DFT results

Formula; System; Functional; Remark; Result
rutile (100) TiO2/SiO2 SL; P2/m phase, 3/1 cation-layer periodicity, no external stress; DFT (PBEsol); not checked against measurements; calculated bandgap 1.5 eV
the 180° domain wall on (10-10) in wurtzite CdSe; the zigzag inversion boundary IDB*; HSE06 on r2SCAN+rVV10 geometries; "not checked against measurements; small changes of the gap are unreliable"; "calculated bandgap (of a single domain, on the supercell's k-mesh) 1.5 eV; calculated bandgap (with the walls, on the supercell's k-mesh) 1.6 eV; valence band maximum relative to that of a single domain -0.01 eV; ΔE_CBM (vs. single domain) 0.03 eV"
zinc-blende Al0.67Sc0.33N co-doped with 4.17% Mg on the cation sublattice and 4.17% O on the anion sublattice; cell and ions relaxed to zero stress, single Al30Sc16Mg2N46O2 SQS cell; r2SCAN meta-GGA; the same calculation in HSE06 missed its lab check; calculated bandgap (counting any defect levels) 3.1 eV
Er-doped tetragonal (P42/nmc) HfO2 with Er on 6.25% of cation sites and compensating vacancies on 1.56% of O sites; film constrained in plane to the (001) net of the polar phase, biaxially strained by -2%, own lowest-energy orientation, alloy modeled by one Hf30Er2O63 SQS; DFT (PBEsol); "not checked against measurements; 4f levels left out"; calculated bandgap (counting any defect levels) 4.2 eV
180° ferroelectric domain wall parallel to (010) in the polar orthorhombic (Pca2_1) phase of HfO2; wall preserving the tetragonal pattern and polar-layer alignment, Δa/a = +3% and Δb/b = 0% at right angles to the polar axis; HSE06 on r2SCAN+rVV10 geometries; not checked against measurements; "calculated bandgap (of a single domain, on the supercell's k-mesh) 6.1 eV; calculated bandgap (with the walls, on the supercell's k-mesh) 5.9 eV; valence band maximum relative to that of a single domain 0.30 eV; ΔE_CBM (vs. single domain) 0.04 eV"
Lu-doped wurtzite Al0.67Sc0.33N with Lu on 16.7% of cation sites; σ = 0, Al24Sc16Lu8N48 SQS (one configuration), lowest path found for P reversal of 48 f.u., no constraint on the path; HSE06 on r2SCAN+rVV10 geometries; -; calculated bandgap (at the transition state) 2.8 eV
wurtzite AlN with O on 6.25% of the anion sites and compensating vacancies on 2.08% of the cation sites; (0001) film at -3% biaxial strain, Al47N45O3 cell; DFT-LDA; the same calculation in HSE06 missed its lab check; calculated bandgap (counting any defect levels) 3.8 eV
In-doped tetragonal (P42/nmc) HfO2 with In on 12.5% of cation sites and compensating vacancies on 3.12% of O sites; cell and ions relaxed to zero stress, single Hf28In4O62 SQS cell; DFT (PBEsol); "not checked against measurements; the tetragonal cell is distorted, and is tetragonal only on average"; calculated bandgap (counting any defect levels) 3.4 eV
Sn-substituted anatase TiO2 (1 Sn on Ti sites per 16 formula units); unstressed P-4m2 structure; DFT-LDA; not checked against measurements; calculated bandgap 2.2 eV
rutile modification of TiO2; (110) film strained 25% of the way to the lattice of RhO2, space group Ima2; r2SCAN+rVV10; "not checked against measurements; its symmetry isn't settled"; calculated bandgap 2.2 eV
Cr-substituted m-phase HfO2 (P21/c) with a Cr cation fraction of 6.25% and a compensating O-vacancy fraction of 1.56%; cell and ions relaxed to zero stress, single Hf30Cr2O63 SQS cell; r2SCAN+rVV10; not checked against measurements; calculated bandgap (counting any defect levels) 2.2 eV
a (100) superlattice of rutile TiO2 and HfO2; 2 and 1 cation planes in turn, stress-free, space group Pnn2; DFT-LDA; "not checked against measurements; the rutile cell can't hold a distortion that may lower it"; calculated bandgap 2.2 eV